Simulation summary

Calculations on KHg2RhF8 (P2/m) with r2SCAN meta-GGA yield a r2SCAN band gap without spin-orbit coupling of 1.07 eV.